{"formula": "regular O atom near the interface of SiO2 on the polar faces of 4H-SiC", "case": "0.9 Å into the amorphous SiO2 from interface 1, the Si face, (0001), of 4H-SiC against SiO2, total charge +1, reaction: H in a bond of the channel → H on the interface's O", "xc": "HSE06 + transition-state theory with a kT/h prefactor", "remark": "one path at one site in one model; not checked against measurements", "log10 of the zero-point-corrected forward rate per second (at 125 °C)": 6.9, "log10 of the zero-point-corrected forward rate per second (at 400 °C)": 9.6, "log10 of the zero-point-corrected reverse rate per second (at 125 °C)": -5.3, "log10 of the zero-point-corrected reverse rate per second (at 400 °C)": 2.4}
{"formula": "threefold-coordinated Si atom bonded to two N and one O, close to the Si4O5N2/Si(001) interface", "case": "4.1 Å into the amorphous Si4O5N2 from interface 1, total charge 0, reaction: Si-H + H′2 → Si-H′ + HH′", "xc": "HSE06 + transition-state theory with a kT/h prefactor", "remark": "one path at one site in one model; not checked against measurements", "log10 of the zero-point-corrected forward rate per second (at 125 °C)": -11.6, "log10 of the zero-point-corrected forward rate per second (at 400 °C)": -1.3, "log10 of the zero-point-corrected reverse rate per second (at 125 °C)": -25.6, "log10 of the zero-point-corrected reverse rate per second (at 400 °C)": -9.6}
{"formula": "Si dangling bond with two Ge back bonds and one Si back bond near the interface between a HfO2/SiO2 stack and Si0.75Ge0.25(001) strained to the Si lattice constant", "case": "0.6 Å into the Si0.75Ge0.25 from interface 4, the lower (001) face of Si0.75Ge0.25 against SiO2, total charge 0, reaction: Si-H + HF → Si-F + H2", "xc": "HISS + transition-state theory with a kT/h prefactor", "remark": "one path at one site in one model; not checked against measurements", "log10 of the zero-point-corrected forward rate per second (at 125 °C)": -9.2, "log10 of the zero-point-corrected forward rate per second (at 400 °C)": 0.1}
{"formula": "As dangling bond (back-bonded to two Ga) near the Al2O3/As-terminated GaAs(001) interface", "case": "0.7 Å into the GaAs from interface 1, the upper As-terminated (001) face of GaAs against Al2O3, total charge 0, reaction: among the atoms of As• + H2O, a step that breaks O-H and forms As-H and Al-O", "xc": "HISS + transition-state theory with a kT/h prefactor", "remark": "one path at one site in one model; a more direct path may be much lower; the reactants have a lower arrangement; not checked against measurements", "log10 of the zero-point-corrected forward rate per second (at 125 °C)": 9.4, "log10 of the zero-point-corrected forward rate per second (at 400 °C)": 11.0}
{"formula": "a Si dangling bond (backed by three O) near the interface of SiO2 on Si(001) (model 3)", "case": "3.6 Å into the amorphous SiO2 from interface 2, total charge 0, reaction: Si• + HCl → Si-Cl + H", "xc": "HISS + transition-state theory with a kT/h prefactor", "remark": "one path at one site in one model; the released atom ends up bonded, not free; not checked against measurements", "log10 of the zero-point-corrected forward rate per second (at 125 °C)": 6.6, "log10 of the zero-point-corrected forward rate per second (at 400 °C)": 9.4}
{"formula": "a Si dangling bond (backed by three Si) near the interface of Si2N2O on Si(001)", "case": "1.0 Å into the Si from interface 2, total charge 0, reaction: Si-H → bare Si + H in a nearby bond", "xc": "HSE06 + transition-state theory with a kT/h prefactor", "remark": "one path at one site in one model; this method missed its lab check", "log10 of the zero-point-corrected forward rate per second (at 125 °C)": -17.0, "log10 of the zero-point-corrected forward rate per second (at 400 °C)": -4.5, "log10 of the zero-point-corrected reverse rate per second (at 125 °C)": 6.5, "log10 of the zero-point-corrected reverse rate per second (at 400 °C)": 9.4}
{"formula": "O vacancy in the vicinity of the a-InGaZn4O7/a-HfO2 interface", "case": "2.9 Å into the amorphous InGaZn4O7 from interface 2, total charge 0, reaction: the O vacancy + H2 → 2 H on its cations", "xc": "RPBE + transition-state theory with a kT/h prefactor", "remark": "one path at one site in one model; the reactants have a lower arrangement; not checked against measurements", "log10 of the zero-point-corrected forward rate per second (at 125 °C)": 9.3, "log10 of the zero-point-corrected forward rate per second (at 400 °C)": 11.0}
{"formula": "O vacancy in the vicinity of the a-InGaZn4O7/a-Al2O3 interface", "case": "5.1 Å into the amorphous Al2O3 from interface 2, total charge +1, reaction: H in the O vacancy → the vacancy + H on a nearby anion", "xc": "r²SCAN + transition-state theory with a kT/h prefactor", "remark": "one path at one site in one model; may include a change elsewhere in the stack; not checked against measurements", "log10 of the zero-point-corrected forward rate per second (at 125 °C)": -17.7, "log10 of the zero-point-corrected forward rate per second (at 400 °C)": -4.9, "log10 of the zero-point-corrected reverse rate per second (at 125 °C)": 3.0, "log10 of the zero-point-corrected reverse rate per second (at 400 °C)": 7.3}